| Crystal | Space group | System | Functional | Remark | Result |
|---|---|---|---|---|---|
| second TS of Si-N bond scission by the OH⁻ ion in aqueous solution (SiF3-N(SiH3)2 cluster model of silicon nitride) | - | 3 further explicit waters, etchant at 1 mol/L, associative path; at this point: Si-O forms | B3LYP-D4/C-PCM | - | Si–N_LG distance (LG: leaving group) 1.767 Å; magnitude of the imaginary vibrational frequency 37 cm⁻¹; Si-O distance (forming bond) 2.636 Å; angle θ between the incipient bond and the bond to the leaving group (LG) 176 ° |
| Br loss from SiBr2I2* to give SiBrI2* and Br* on Si-terminated C49-TiSi2(021) (a axis shortest, b axis longest) | - | - | harmonic transition-state theory on RPBE//rev-vdW-DF2 | the path may rise further; only an estimate, as no saddle converged | log10 of the probability of reaction per surface impingement from the gas at 300 °C -9.7 |
| GaEt3 adsorbed on Si(100)-(2×1), with one F on each dimer atom | - | coverage 0.85 per nm², reacted: split into GaC4H10F (with F from the surface, unbound) and C2H5 (on Si), 1 Ga-C bond opened | rev-vdW-DF2//r²SCAN+rVV10 | not checked against measurements; other products may be lower | adsorption energy of the reacted state relative to the gas-phase molecule (negative if exothermic) -1.52 eV |
| SiC | No. 186 | Ni_i at the 90° C-core Shockley partial in the basal plane, 4H polytype, Burgers vector 1/3⟨1-100⟩, line along ⟨11-20⟩, glide plane (0001), core structure: glide set, with the double-period reconstruction, one defect per 12.3 Å of line | r2SCAN | not checked against measurements | +1/0 charge-state transition energy at the dislocation core, referenced to the bulk valence band edge 0.72 eV; 0/-1 charge-state transition energy at the dislocation core, referenced to the bulk valence band edge 1.71 eV; ε(+1/0) − E_VBM in the bulk 0.23 eV |
| wz-ZnO with a cation-site Cd concentration of 25% | - | (0001) film, +3% biaxial strain, one Zn36Cd12O48 SQS | LDA | the same calculation in HSE06 missed its lab check | calculated band gap (counting any defect levels) 0.42 eV |
| non-crystalline SiO2 with an areal fluorine density of 4.1 atoms nm⁻² | - | reaction aniline → NHPh* + H* (by N-H scission, opening one of the surface's Si-O bonds), 10 Pa gas pressure, 1.45 nm² cell | transition-state theory on r²SCAN+rVV10 | this method missed its lab check on sticking probabilities; one patch of a glass that a learned potential made; the product can fall back, so it assumes a further step that takes 1 s; the slab has a lower form; with estimated vibrations | log10 of the site-normalised net rate (s⁻¹) at 150 °C, parallel reactions not considered -11.3; log10 of the site-normalised net rate (s⁻¹) at 250 °C, parallel reactions not considered -11.9; log10 of the site-normalised net rate (s⁻¹) at 350 °C, parallel reactions not considered -12.2; log10 of the site-normalised net rate (s⁻¹) at 450 °C, parallel reactions not considered -12.5 |
| EtSH adsorbed on hydroxylated monoclinic ZrO2(-111), with 4.5 bridging OH per nm² | - | coverage 0.75 per nm², reacted: split into C2H5S (on Zr) and H (on O), 1 S-H bond opened | r²SCAN+rVV10 | not checked against measurements; other products may be lower | adsorption energy of the reacted state relative to the gas-phase molecule (negative if exothermic) -1.35 eV |
| wurtzite ZnO co-doped with Na (8.33% of cation sites) and In (8.33% of cation sites) | - | fully relaxed Zn40Na4In4O48 supercell, one special quasi-random structure | r²SCAN+rVV10 | - | O effective coordination number 3.8; mean bond length at O sites 1.986 Å |
| bare (110)-oriented tungsten surface | - | ordered monolayer of the alkyne C14H26 (R-C≡CH → RCC* + ½ H2, R = dodecyl), 4.72 × 10¹⁴ molecules/cm², 1 per cell | rev-vdW-DF2 | this kind of calculation missed its lab check | molecular layer thickness, taken as the vertical distance from the uncoated surface's top atom to the layer's top atom, H not counted 14.4 Å |
| InGaZnO4 with an amorphous structure | - | Ga atom (neighbours O at 1.82, 1.85, 1.86 and 1.93 Å; nearest metal Zn at 2.88 Å; 4.16 Å from the defect) at an O vacancy (charge +1; the missing O was bonded to 2 In and 1 Ga; nearest metals Ga at 1.9 Å, In at 2.1 Å, In at 3.0 Å, Ga at 3.7 Å and Ga at 3.7 Å) | r2SCAN | a learned potential made the glass; it may ionize in a larger cell; this form is never the stable one in HSE06 | s-orbital spin population in the atom's PAW sphere 0.008 electrons; p-electron spin moment of the atom within its PAW sphere 0.006 electrons; nd↑ − nd↓ in the atom's PAW sphere 0.001 electrons |
| monoclinic HfO2 | No. 14 | interstitial magnesium atom (Mg_i) | DD-RSH-CAM | the guest may have taken a host atom's site; this charge state isn't settled | Mg–O nearest-neighbour bond length for charge -2 1.92 Å |
| Ru-Al compound RuAl | No. 221 | substrate-free layer, 1.9 nm thick, parallel to the (110) plane, 9 atomic layers thick, top surface covered by an ordered nitrogen overlayer at 7.9 atoms nm⁻² | RPBE on rescaled r²SCAN geometries | this method missed its lab check on elements' work functions | electron work function W, mean of the top and bottom sides 5.07 eV |
| amorphous Ta2O5 with 4.7 OH per nm² | - | reaction O-H* + TiCl4 → O-TiCl3* + HCl (first ligand exchange), 1.27 nm² cell | ωB97M-V//r²SCAN+rVV10 | not checked against measurements; one patch of a glass that a learned potential made | pre-reaction adsorption energy, negative when bound -1.19 eV; energy of the separated products relative to the separated reactants -0.76 eV; E(separated products, best site found) − E(separated reactants) -0.99 eV; E(adsorbed products) − E(separated reactants), before desorption -1.14 eV; energy needed to release the adsorbed product into the gas phase 0.38 eV |
| polar o-ZrO2 co-doped on the cation sublattice with Ga (6.25%) and Nb (6.25%) | - | zero stress, single Zr28Ga2Nb2O64 SQS, lowest-energy unconstrained switching path found, 32 f.u. reversed | PBEsol | not checked against measurements | ΔEsw (switching barrier) 17.4 meV per formula unit |
| the aqueous cleavage of the Zn-O bond of Zn(OH)(H2O)2-OSn(OH)3 (a cluster model of an oxide of In, Ga, Zn or Sn, such as IGZO or ITO) by HF | - | 3 further explicit waters, etchant at 1 mol/L, a path on which the metal first binds the new group | ωB97M-V/SMD//B3LYP-D4 | this method missed its lab check; includes the metal's uptake of water; the metal may hold too few waters; forms with a further bridge, which can be much lower, were left out | ΔE_elec of the reactant complex vs. separated reactants -162.2 kJ/mol; electronic energy ΔE of the first TS (formation of the zinc-fluorine bond) with the isolated reactants as zero -152.4 kJ/mol; electronic energy change from separated reactants to the intermediate in which the metal has gained a ligand other than water and the bond is still intact -177.5 kJ/mol; relative electronic energy of TS2 (Zn-O scission, separated reactants as zero) -142.8 kJ/mol; ΔE_elec of the product complex vs. separated reactants -158.5 kJ/mol |
| Ge dangling bond (backed by two Si and one Ge) with added H near the interface of SiO2 on relaxed Si0.25Ge0.75(001) | - | z = 0.9 Å into Si0.25Ge0.75, with z = 0 at interface 1 | HSE06 | one site in one model; a lower structure may be missing; this method missed its lab check | binding energy (positive if bound) relative to interstitial H 8.6 Å into the Si0.25Ge0.75 (Fermi level at the VBM of Si0.25Ge0.75) 2.14 eV; binding energy (positive if bound) relative to interstitial H 8.6 Å into the Si0.25Ge0.75 (Fermi level at mid-gap of Si0.25Ge0.75) 2.22 eV; binding energy (positive if bound) relative to interstitial H 8.6 Å into the Si0.25Ge0.75 (Fermi level at the CBM of Si0.25Ge0.75) 1.39 eV |
| amorphous WO3 with 4.1 OH/nm² (model of the native oxide on W) | - | reaction [C4H12NSi]H* + MoO2Cl2 → [C4H12NSi]MoO2Cl* + HCl at a full inhibitor layer of bis(dimethylamino)dimethylsilane (bound by SiMe2(NMe2)2 + 2 H* → SiC4H13N* + C2H7N; 2.0 per nm²), lateral cell area: 1.46 nm² | HSE06-D3(BJ)//r²SCAN+rVV10 | not checked against measurements; from a constrained structure, not a true saddle; one patch of a glass that a learned potential made; other bonds change too; the reference layer relaxed to a lower form | transition-state energy relative to the separated reactants -0.01 eV; activation barrier relative to the adsorbed state 0.89 eV |
| gaseous GaH(OH)⁻ | - | singlet, anion of: hydrido(hydroxo)gallium | ωB97X-D3(BJ) | - | E_ZPE 0.464 eV |
| aluminum nitride (AlN) | - | substitutional germanium impurity at the aluminum site (Ge_Al), charge 0, spin 1/2, about Cs symmetry, nucleus: Al with 4 N at 1.86 to 1.89 Å, 3.2 Å from the atom with the most spin | HSE06 | this charge is never the stable one; the isotropic part lacks core polarization | isotropic ²⁷Al HFCC 20.5 MHz; axial hyperfine coupling constant b of ²⁷Al with A∥ = a + 2b 2.02 MHz |
| gallium nitride (GaN) | - | substitutional silver impurity at the gallium site (Ag_Ga), -2 charge state, excluding phonon scattering by free carriers, isotropic average | r²SCAN + T-matrix and Boltzmann transport | this method missed its lab check on dopants that give free carriers; the defect's scattering is probably a little low | phononic thermal conductivity at 300 K with 1 × 10¹⁷ defects per cubic centimeter 239 W/m·K; lattice thermal conductivity at 300 K for a defect concentration of 1 × 10¹⁸ cm⁻³ 229 W/m·K; lattice heat conductivity for 1 × 10¹⁹ defects per cubic centimeter at 300 K 184 W/m·K; 300 K lattice thermal conductivity at a defect density of 1E20 cm-3 91.3 W/m·K; κL at 300 K with 1 × 10²¹ defects/cm³ 31.9 W/m·K |
| NiSi | Pnma | dissolved Ti, rich limits set by the pure elements or spontaneous vacancies, ignoring other compounds | r2SCAN | this method missed its lab check; this route is in doubt | equilibrium activation energy Q for diffusion via Ni vacancies in the Ni-rich limit, measured from its lowest-energy site 5.72 eV; equilibrium activation energy for diffusion by the Ni vacancy mechanism, relative to its most stable site (Si-rich limit) 3.00 eV |
| zinc-blende InP | F-43m | interstitial Ni, neutral, 1e20 defects/cm³ | HSE06 (partly with r²SCAN force constants) + T-matrix and Boltzmann transport | the same calculation in r2SCAN missed its lab check; rough, as an atom is too loosely held to be harmonic | phonon thermal conductivity at 300 K including only the defect's force-constant perturbation and not its mass 34.5 W/m·K |
| the reaction RuO3* → RuO2* + O* on Ru(0001) precovered with 3.9 C per nm² | - | 1.02 nm² cell | harmonic transition-state theory on rev-vdW-DF2 | this method missed its lab check on clean surfaces' barriers; the layer rearranges into a higher form than its reference, and a lower one may exist; the search may have missed a lower arrangement of the layer | log10 of the reverse rate coefficient in s⁻¹ per surface site at 300 °C, for unit coverages of the reacting species 6.1 |
| gaseous SiFCl2I | - | name: dichlorofluoroiodosilane | ωB97M-V//ωB97X-D3(BJ) | - | I 5p contribution to the hole orbital after ionisation without geometry relaxation 90 %; Cl 3p contribution to the hole orbital after ionisation without geometry relaxation 8 %; RMS radius of the orbital vacated by vertical ionization 1.7 Å |
| nucleophilic attack by F⁻(aq) on the SiON model cluster Si(OSiH3)2(NH2)-OSiH3 with rupture of the Si–O bond | - | associative pathway, 3 additional explicit waters, etchant concentration 1 mol/L | ωB97M-V/C-PCM//B3LYP-D4 | this method missed its lab check; in ωB97M-V/SMD it lies below a neighboring minimum, so is no barrier from that side | relative Gibbs energy of TS1 (Si-F formation, 25 °C, separated reactants taken as zero) 37.7 kJ/mol |
| Ni on W's site in free-standing monolayer 2H-WSe2 | - | - | dielectric-dependent range-separated hybrid r²SCAN | such values missed their lab check | (2-/-) defect level above the top of the valence band 2.41 eV; (2-/-) defect level below the bottom of the conduction band 0.17 eV; vacuum-referenced (-1/-2) charge transition level -3.36 eV |
| gaseous MoCpH(CO) | - | name: carbonyl(cyclopentadienyl)hydridomolybdenum | PBE0-D3(BJ)//ωB97X-D3(BJ) | not checked against measurements | vertical ionization energy 6.85 eV; first adiabatic ionization energy 6.68 eV; EA (vertical) 0.99 eV |
| the reaction Rh(CO)2* → Rh(CO)* + CO* on Si-terminated MnP-type RhSi(011) (axes b < a < c) | - | - | rev-vdW-DF2 | this method puts whole depositions too far uphill | energy change of the surface reaction, each species adsorbed on its own 0.56 eV |
| gaseous GaMe2 | - | name: dimethylgallium | ωB97M-V without VV10//ωB97X-D3(BJ) | - | electric dipole moment 0.43 D |
| O vacancy with 2 added F atoms near the amorphous HfO2/amorphous InGa3Zn2O8 interface | - | distance from interface 1 into the amorphous HfO2: 1.0 Å | HSE06 | one site in one model | total spin moment in charge state 0 0.00 μB |
| RuO4 on unpassivated, bare Mo(110) | - | intact molecule, surface coverage 0.89 nm^-2 | rev-vdW-DF2 | the same calculation in r2SCAN+rVV10 missed its lab check; partly dissociated, with a bond stretched by over 18%; at best metastable, as a reacted form is lower in r2SCAN+rVV10 | E_slab+ads − E_slab − E_ads,free -7.30 eV |
| layer of adsorbed (CH3)3CN on Si-terminated hexagonal MoSi2(10-11) | - | simulation cell of 1.07 nm² in the surface plane | rev-vdW-DF2 | the surface itself rearranges; a forced packing, past saturation; may be far too high, as forms that rebuild the surface were set aside | electron work function at a surface coverage of 5.6 nm⁻² 2.99 eV; mean Bader partial charge summed over each adsorbate, at 5.6 adsorbates per square nanometer -1.49 e |